First-principles data

According to HSE06//r2SCAN+rVV10, the reaction O(surface) + Cl2(g) → 2 Cl(surface) + 1/2 O2(g) on restructured bare (010)-oriented beta-Ga2O3 surface after exchanging 7.3 × 10¹⁴ O atoms/cm² for 2 Cl apiece (A = 1.37 nm² per surface cell) (remark: not checked against measurements; a rebuilt layer, which a real surface needn't reach) has a mean energy of reaction for building up this coverage from zero of -0.66 eV.

According to RPBE//r2SCAN+rVV10, the reaction I(g) → I(surface) on initially bare Ag(111), after adsorbing 1.2 I per nm² (0.86 nm² cell) (remark: r2SCAN+rVV10 missed its lab check) has a mean energy of reaction for building up this coverage from zero of -1.92 eV.

At the r2SCAN+rVV10 level, the reaction O(surface) + 2 HBr(g) → 2 Br(surface) + H2O(g) on structurally rearranged, initially clean (001) face of monoclinic HfO2 with 0.9 oxygen atoms per square nanometer each replaced by 2 Br (A = 1.05 nm² per surface cell) (remark: not checked against measurements) shows a mean energy of reaction for building up this coverage from zero of -3.11 eV.

At the RPBE//r2SCAN+rVV10 level, the reaction 1/2 O2(g) → O(surface) on initially bare W(110), after adsorbing 10.6 O per nm² (0.85 nm² cell) (remark: r2SCAN+rVV10 missed its lab check) shows a mean energy of reaction for building up this coverage from zero of -3.69 eV and a ΔEr averaged over the coverage interval starting at 7.1 nm⁻² and ending at this coverage of -3.42 eV.

At the RPBE//r2SCAN+rVV10 level, the reaction HF(g) → HF(surface, split or whole) on initially unpassivated, dimerized silicon (100) in the buckled p(2×2) structure, after taking up 0.8 HF per nm² by adsorption (A = 1.18 nm² per surface cell) (remark: r2SCAN+rVV10 missed its lab check on metals) shows a mean energy of reaction for building up this coverage from zero of -2.53 eV.

At the HSE06//r2SCAN+rVV10 level, the reaction O(surface) + 2 HCl(g) → 2 Cl(surface) + H2O(g) on initially bare anatase TiO2(101), after replacing 2.6 O per nm² by 2 Cl each (1.16 nm² cell) (remark: not checked against measurements) shows a mean energy of reaction for building up this coverage from zero of -0.70 eV and a ΔEr averaged over the coverage interval starting at 1.7 nm⁻² and ending at this coverage of -0.68 eV.

At the r2SCAN+rVV10 level, the reaction H(surface) + 1/2 I2(g) → I(surface) + 1/2 H2(g) on Si0.5Ge0.5(100)-(2×1), with one H on each dimer atom, after replacing 3.3 H per nm² by I (A = 1.23 nm² per surface cell) (remark: this method missed its lab check on metals; one random arrangement of the alloy) shows a mean energy of reaction for building up this coverage from zero of -1.04 eV.

According to r2SCAN+rVV10, the reaction OH(surface) + HF(g) → F(surface) + H2O(g) on hydroxylated bixbyite In2O3(111), with 3.4 bridging OH per nm², after replacing 2.3 OH per nm² by F (A = 1.78 nm² per surface cell) (remark: not checked against measurements) has a mean energy of reaction for building up this coverage from zero of -0.36 eV and a ΔEr averaged over the coverage interval starting at 1.1 nm⁻² and ending at this coverage of -0.32 eV.

According to rev-vdW-DF2//r2SCAN+rVV10, the reaction O(surface) + Br2(g) → 2 Br(surface) + 1/2 O2(g) on initially bare monoclinic ZrO2(-111), after replacing 5.3 O per nm² by 2 Br each (1.33 nm² cell) (remark: not checked against measurements; a rebuilt layer, which a real surface needn't reach) has a mean energy of reaction for building up this coverage from zero of 0.70 eV.

At the rev-vdW-DF2//r2SCAN+rVV10 level, the reaction 1/2 Br2(g) → Br(surface) on clean Ir(111) surface after uptake of 1.3 Br atoms/nm² (A = 0.76 nm² per surface cell) (remark: r2SCAN+rVV10 missed its lab check) shows a mean energy of reaction for building up this coverage from zero of -1.81 eV.

According to rev-vdW-DF2//r2SCAN+rVV10, the reaction NH2(surface) + 1/2 F2(g) → F(surface) + 1/2 N2(g) + H2(g) on AlN(10-10), with one NH2 on each top Al and one H on each top N, after replacing 2.2 NH2 per nm² by F (A = 0.93 nm² per surface cell) (remark: not checked against measurements) has a mean energy of reaction for building up this coverage from zero of -3.25 eV.

According to r2SCAN+rVV10, the reaction H2S(g) → S(surface) + H2(g) on initially bare Mo(110), after adsorbing 3.6 S per nm² (0.84 nm² cell) (remark: this method missed its lab check) has a mean energy of reaction for building up this coverage from zero of -3.31 eV.

According to rev-vdW-DF2//r2SCAN+rVV10, the reaction NH2(surface) + 1/2 Cl2(g) → Cl(surface) + 1/2 N2(g) + H2(g) on β-Si3N4(0001) (6.0 NH2/nm², 6.0 NH/nm²) after Cl substitution of 2.0 NH2/nm² (A = 1.50 nm² per surface cell) (remark: not checked against measurements) has a mean energy of reaction for building up this coverage from zero of -0.48 eV.

According to r2SCAN+rVV10, the reaction HCl(g) → HCl(surface, split or whole) on restructured a-Al2O3 with OH groups after adsorption of 0.9 HCl molecules per nm² (A = 1.11 nm² per surface cell) (remark: not checked against measurements; a rebuilt layer, which a real surface needn't reach; one patch of a glass that a learned potential made) has a mean energy of reaction for building up this coverage from zero of -1.25 eV.

At the RPBE//r2SCAN+rVV10 level, the reaction HBr(g) → Br(surface) + 1/2 H2(g) on clean Al(111) surface after uptake of 7.3 Br atoms/nm² (A = 0.83 nm² per surface cell) (remark: r2SCAN+rVV10 missed its lab check; a rebuilt layer, which a real surface needn't reach) shows a mean energy of reaction for building up this coverage from zero of -0.98 eV.

According to RPBE//r2SCAN+rVV10, the reaction Cl(g) → Cl(surface) on clean Cu(111) surface after uptake of 6.1 Cl atoms/nm² (A = 0.66 nm² per surface cell) (remark: r2SCAN+rVV10 missed its lab check) has a mean energy of reaction for building up this coverage from zero of -2.78 eV.